DFT results

With r2SCAN+rVV10, we obtain for the reaction Hf-O + H2S → Hf-SH + H-O of one molecule with one Hf-O bond in amorphous phase of HfSiO4 (at one 2 Å bond picked for a low transition state, with the attacked Hf bonded to 6 O, and the leaving O to 1 Si and 1 Hf at an angle of 164° to the bond, before the molecule comes) (remark: a learned potential made the glass) a net Bader charge of the hafnium atom under attack of 2.65 e and an AIM charge on the departing oxygen atom of -1.49 e. Calculations on the reaction Hf-O + H2 → Hf-H + H-O of one molecule with one Hf-O bond in amorphous HfAl2O5 (at one 2.07 Å bond picked for a low product, with the attacked Hf bonded to 7 O, and the leaving O to 2 Al and 1 Hf at angles of 103° and 104° to the bond, at the transition state) with r2SCAN+rVV10 (remark: a learned potential made the glass; the attacked bond doesn't fully break; a higher saddle may lie on the way) yield a net Bader charge of the hafnium atom under attack of 2.50 e, an AIM charge on the departing oxygen atom of -1.48 e, a Bader charge on the attacking H atom of the molecule of -0.51 e and a Bader charge of the transferred hydrogen of 0.62 e.